A neutral calcium vacancy in Ca$_{3}$Ag$_{3}$PAs$_{2}$ (P3) (27-atom cell, from the pure elements) was studied in optB86b-vdW (remark: doubtful: it includes the strain energy of another functional's geometry), where its E$_{form}$ equals 3.72 eV.
Within PET-OMat-S (machine-learned potential), a neutral hydrogen interstitial in Ge$_{2}$SiC$_{3}$ (Cm) (36-atom cell, from the pure elements) is found to have an E$_{form}$ of 1.63 eV.
Within PBE, a neutral carbon interstitial in body-centered cubic V (32-atom cell, from the pure elements) (remark: doubtful) is found to have an E$_{form}$ of -0.97 eV.
A neutral Cd interstitial in ZnCd3S4 (P-43m) (32-atom cell, from the pure elements) was studied in MACE-MPA-0 (machine-learned potential), where its E$_{form}$ equals 2.38 eV.
A neutral niobium vacancy (site 1 of 2) in Nb$_{2}$VN$_{3}$ (Pmn2$_{1}$) (24-atom cell, from the pure elements) was studied in r2SCAN (remark: doubtful: it includes the strain energy of another functional's geometry), where its E$_{form}$ equals 4.74 eV.
A neutral Te vacancy in NbWSe3Te (P3m1) (24-atom cell, from the pure elements) was studied in PET-MAD-S 1.6 (machine-learned potential) (remark: doubtful: it includes the strain energy of another functional's geometry), where its E$_{form}$ equals 1.67 eV.
A neutral tin vacancy in ordered Sn$_{0.2}$Si$_{0.3}$Ge$_{0.5}$ (Cm) (30-atom cell, from the pure elements) was studied in r²SCAN+rVV10 (remark: doubtful), where its E$_{form}$ equals 2.67 eV.
Within PBE, a neutral hydrogen interstitial in Nb$_{2}$CN (P3m1) (36-atom cell, from the pure elements) is found to have an E$_{form}$ of -0.45 eV.
A neutral carbon interstitial in NbS (P$\bar{3}$m1) (36-atom cell, Nb-rich) was studied in PBEsol, where its E$_{form}$ equals 3.14 eV.
Within MACE-MPA-0+D3(BJ) (machine-learned potential), a neutral oxygen interstitial in Bi$_{2}$Sb$_{2}$Se$_{3}$Te$_{3}$ (Cm) (30-atom cell, from the pure elements) is found to have an E$_{form}$ of -0.89 eV.
Within PBE, a neutral nitrogen vacancy in B$_{2}$NP (P3m1) (36-atom cell, from the pure elements) (remark: doubtful: it includes the strain energy of another functional's geometry) is found to have an E$_{form}$ of 1.87 eV.
Within PBEsol, a neutral selenium antisite on the tellurium site in a sheet of InGaSeTe (36-atom cell, from the pure elements) is found to have an E$_{form}$ of -0.66 eV.